## reaction Ru(cod)(CO)3* → Ru(CO)3* + cod* on Ru(0001), cod: 1,5-cyclooctadiene
rev-vdW-DF2 results
remark: this method missed its lab check
energy of the transition state relative to the gas-phase reactant: -1.91 eV

## MgO (Fm-3m), recoiling Mg atom, bonded to 6 O, 184-atom cell at 0 K, kicked about 3° off [111], 52° from pointing at a bonded neighbour, on a line that passes 0.2 Å from the O atom 3.6 Å ahead
r²SCAN molecular dynamics results
farthest excursion of the struck atom (after a recoil of 11.9 eV): 1.79 Å
farthest excursion of the struck atom (after a recoil of 14.3 eV): 1.95 Å
farthest excursion of the struck atom (after a recoil of 17.2 eV): 2.09 Å
farthest excursion of the struck atom (after a recoil of 20.6 eV): 2.21 Å
farthest excursion of the struck atom (after a recoil of 24.8 eV): 2.33 Å
farthest excursion of the struck atom (after a recoil of 29.7 eV): 2.44 Å

## the reaction CH3OH* + Cl* → CH3O* + HCl* on Mo(111)
harmonic transition-state theory on rev-vdW-DF2 results
remark: this method missed its lab check on barriers; freeing the products takes more than this barrier; a lower minimum lies just before the saddle; no saddle was found on the path; a reactant or product has no intact minimum
log10 of the forward rate constant in s⁻¹ (200 °C, per site at unit coverages): 1.1
log10 of the forward rate constant in s⁻¹ (300 °C, per site at unit coverages): 3.5
log10 of the forward rate constant in s⁻¹ (400 °C, per site at unit coverages): 5.2

## gaseous Cu(acac)(NCMe), name: (acetonitrile)(acetylacetonato)copper
r²SCAN-D4//ωB97X-D3(BJ) results
remark: not checked against measurements; the double hybrid and the other functionals disagree
vertical ionization energy: 6.61 eV
adiabatic ionization energy: 6.31 eV

## loss of one O atom from adsorbed CO$_{2}$ to the surface, forming CO* and O*, on Si-terminated NbSi$_{2}$(10$\bar{1}$2)
harmonic transition-state theory on RPBE//rev-vdW-DF2 results
remark: the surface itself rearranges
log10 of the backward rate constant in s⁻¹ (300 °C, per site at unit coverages): -4.1

## amorphous InGaO_x (In/Ga = 1/1), O atom (bonded to 2 Ga; 3.60 Å from the defect) at an O vacancy holding one H (charge +1; as H on metal; the missing O was bonded to 3 In; nearest metals In at 2.0 Å, In at 2.1 Å, In at 2.5 Å, Ga at 3.2 Å and In at 3.5 Å)
LAK on r²SCAN geometries results
remark: such values missed their lab check; a learned potential made the glass
quadrupole coupling C_Q of ¹⁷O: -4.85 MHz

## substitutional S on the Co sublattice at the Σ5 (310)/[001] STGB in fluorite CoSi$_{2}$, most favorable segregation site, 1 solute per 0.89 nm²
r²SCAN results
remark: a lower, rearranged form isn't counted
shortest S-Si distance from the solute: 2.26 Å
shortest S-Co distance from the solute: 2.28 Å
Bader charge of the S solute: -1.12 e
Voronoi volume of the S solute: 14.9 Å³

## single Ti_Si defect 5.1 Å beneath the Si-terminated PtSi(011) surface, lattice parameters b < a < c
RPBE on rescaled rev-vdW-DF2 geometries results
remark: the same calculation in rev-vdW-DF2 missed its lab check on pure metals
substitution energy (Ti taken from solid Ti, Si returned to solid Si): 0.27 eV

## O vacancy filled by one H in amorphous In-Ga-Zn oxide, In:Ga:Zn atomic ratio 3:2:1, q = 0, d(H–Zn) = 1.77 Å, d(H–In) = 2.19 Å, d$_{min}$(H···O) = 2.54 Å
r²SCAN results
remark: a learned potential made the glass
Bader charge of H: -0.42 e

## the reaction SiH4* + Cl* → SiH3* + HCl* on Rh(111) precovered with 4.0 Cl per nm², 1.01 nm² cell
rev-vdW-DF2 results
remark: this method missed its lab check on clean surfaces' barriers; an adsorbed state may be short-lived; it may split as it lands; the saddle has no imaginary mode on a rigid slab; a lower path, on which other bonds change too, may exist; DFT didn't follow the whole path
activation barrier from the separately adsorbed reactants: 0.22 eV

## EtOH adsorbed on Si0.5Ge0.5(100), with OH on each dimer's Si and H on its Ge, on alternate sides of the row, molecular adsorption, coverage 0.82 nm⁻²
r²SCAN+rVV10 results
remark: not checked against measurements; one random arrangement of the alloy
adsorption energy (negative if bound): -0.75 eV

## isolated neutral Li–Cu atom pair, lowest state found, impact parameter b = 0, vs. E$_{cm}$
scalar-relativistic Hartree-Fock results
remark: not checked against measurements
distance of closest approach (at 1 eV): 1.728 Å
distance of closest approach (at 3 eV): 1.453 Å
distance of closest approach (at 10 eV): 1.113 Å
distance of closest approach (at 30 eV): 0.858 Å
distance of closest approach (at 100 eV): 0.620 Å
distance of closest approach (at 300 eV): 0.4227 Å

## conversion of adsorbed Al(CH$_{3}$)$_{3}$ and adsorbed TaCl$_{5}$ into adsorbed Al(CH$_{3}$)$_{3}$Cl and adsorbed TaCl$_{4}$ on Al-terminated Al$_{3}$Ta(110)
rev-vdW-DF2 results
remark: this method missed its lab check; further bonds break past the saddle
activation barrier from the separately adsorbed reactants: 0.52 eV

## MoSi$_{2}$ (I4/mmm, #139), In atom occupying a Mo lattice site (In$_\text{Mo}$)
r²SCAN + defect scattering theory results
remark: not checked against measurements; only the initial slope, as a whole at.% may add far less; may not be converged with the cell's size
residual resistivity in the dilute limit (averaged over directions): 251 μΩ cm per at.%
residual resistivity in the dilute limit (along a): 342 μΩ cm per at.%
residual resistivity in the dilute limit (along c): 70.2 μΩ cm per at.%

## corundum (Al$_{2}$O$_{3}$), Mg atom occupying an Al lattice site complexed with an O-site vacancy (Mg$_\text{Al}$–V$_\text{O}$), charge +1, atom: Al with 5 O at 1.78 to 1.94 Å, 2.2 Å from the defect
PBEsol ΔSCF on r²SCAN geometries results
remark: such values missed their lab check, which had only other elements
core-level Al 2p binding-energy shift (relative to the perfect crystal): 0.71 eV

## a-HfO$_{2}$ with a surface OH coverage of 6.7 per nm², reaction [C5H7O2]* + Hf(NEtMe)4 → NEtMe* + [C5H7O2]Hf(NEtMe)3* (Hf(NEtMe)4 = tetrakis(ethylmethylamido)hafnium) at a full inhibitor layer of acetylacetone (enol) (bound by Hacac + OH* → C5H7O2* + H2O; 3.3 per nm²), 10 Pa gas pressure, 1.19 nm² cell
transition-state theory on HSE06-D3(BJ)//r²SCAN+rVV10 results
remark: not checked against measurements; a higher saddle may lie on the way; a product has no bond to the surface, and might desorb; an unconfirmed saddle; crowded by its periodic images; one patch of a glass that a learned potential made; with estimated vibrations
log10 of the net rate per site in s⁻¹, ignoring competing reactions (150 °C): -29.9
log10 of the net rate per site in s⁻¹, ignoring competing reactions (250 °C): -25.6
log10 of the net rate per site in s⁻¹, ignoring competing reactions (350 °C): -22.6

## amorphous InGaZnO$_{4}$ cooled from the melt at 270 K/ps, Zn atom (bonded to 4 O; to 5 O without the defect; 2.35 Å from the defect) at an O vacancy (charge 0; the missing O was bonded to 1 In and 3 Zn; nearest metals In at 1.4 Å, Zn at 1.7 Å, Zn at 2.1 Å, Zn at 2.4 Å and Ga at 3.7 Å)
r²SCAN results
remark: such values missed their lab check; a learned potential made the glass
quadrupole coupling C_Q of ⁶⁷Zn: 32.0 MHz
field-gradient asymmetry η: 0.68

## TiSi$_{2}$ (Fddd, #70), free-standing wire, 0.75 nm across and running along [100],, a < b < c setting, 15 atoms per wire unit cell, composition Ti$_{5}$Si$_{10}$
r²SCAN results
share of the bulk's bonds lost in the ideal cut (bonds of up to 3.06 Å): 32 %
share of undercoordinated atoms in the ideal cut: 87 %

## amorphous GaZnO_x (Ga/Zn = 1/1), Zn atom (bonded to 4 O; 3.71 Å from the defect) at an O vacancy (charge +2; the missing O was bonded to 2 Ga and 2 Zn; nearest metals Ga at 2.5 Å, Zn at 2.6 Å, Zn at 3.0 Å, Ga at 3.1 Å and Zn at 3.1 Å)
HSE06 on r²SCAN geometries results
remark: such values missed their lab check; a learned potential made the glass
quadrupole coupling C_Q of ⁶⁷Zn: -17.0 MHz

## the gas-phase dissociative ionization e⁻ + CCl2Br → CCl2 + Br⁺ + 2 e⁻
B2GP-PLYP-D3(BJ)//ωB97X-D3(BJ) results
remark: not checked against measurements
thermochemical threshold energy at 0 K: 13.94 eV

## wurtzite AlN with Y on 16.7% of the cation sites, (0001) film at +1% biaxial strain, one quasi-random Al40Y8N48 cell, single domain
LDA results
remark: the same calculation in r2SCAN+rVV10 missed its lab check
piezoelectric constant d33,f of a clamped film (along its normal): 8.43 pm/V

## the gas-phase reaction GaH2(vinyl) → GaH3 + C2H2
ωB97M-V//PBE0-D3(BJ) results
remark: not checked against measurements
activation enthalpy at 298 K (one step): 203.9 kJ/mol
Gibbs energy of activation at 298 K and 1 bar (one step): 206 kJ/mol
Gibbs energy of activation at 500 K and 1 bar (one step): 207 kJ/mol
Gibbs energy of activation at 700 K and 1 bar (one step): 208 kJ/mol

## one oxygen atom introduced into the amorphous TaC structure, saddle point that sets the percolation threshold energy in one cell, nearby Ta at 1.95, 1.96 and 1.99 Å, not ZPE-corrected
PBEsol on rescaled r²SCAN geometries results
remark: not checked against measurements; for H in metallic glasses such barriers are mostly above the measured ones; a learned potential made the glass
activation energy of permeation (per atom, from triplet O2 gas): -0.09 eV

## gas-phase ion-pair formation e⁻ + SnMe3(NSi2H6) → SnMe3⁺ + NSi2H6⁻ + e⁻
r²SCAN-D4//ωB97X-D3(BJ) results
remark: not checked against measurements
thermochemical threshold energy at 0 K: 7.03 eV